Simulation summary

one Sb atom filling a single Si vacancy 5.1 Å beneath the Si/Ti-terminated (0001) facet of Ti$_{5}$Si$_{3}$
functional: r2SCAN+rVV10 on rescaled rev-vdW-DF2 geometries
remark: the same calculation in rev-vdW-DF2 missed its lab check on pure metals; the slab may have a lower magnetic state
substitution energy E$_{sub}$ with SbH$_{3}$ gas minus 3/2 H$_{2}$ as the Sb reservoir and solid Si as the Si reservoir: -0.41 eV